According to DFT-LDA, Cr2NiAu [P4/mmm, tetragonal] has a bulk elastic modulus of 216 GPa. At the MACE-MPA-0+D3(BJ) (machine-learned potential) level, COS [R3m, rhombohedral] shows a bulk elastic modulus of 8 GPa. According to DFT (PBEsol), Ti4MoIr3 [I4/mmm, tetragonal] has a bulk elastic modulus of 237 GPa. At the rigid-ion Morse (force field) level, Sr3Al2O6 [I4/mmm, tetragonal] shows a bulk elastic modulus of 120 GPa.